Simulation summary

Ti2Al4C5 (titanium aluminum carbide) (space group No. 166)
functional: DFT-r2SCAN
second-order elastic constant C11: 393 GPa
second-order elastic constant C12: 148 GPa
second-order elastic constant C13: 84.8 GPa
second-order elastic constant C33: 382 GPa
second-order elastic constant C44: 131 GPa
second-order elastic constant C14: 15.4 GPa

K2AgTaSe4 (potassium silver tantalum selenide) (space group No. 70)
functional: r2SCAN+rVV10
mean net atomic charge of K from Bader analysis: 0.84 e
mean net atomic charge of Ag from Bader analysis: 0.21 e
mean net atomic charge of Ta from Bader analysis: 1.76 e
mean net atomic charge of Se from Bader analysis: -0.91 e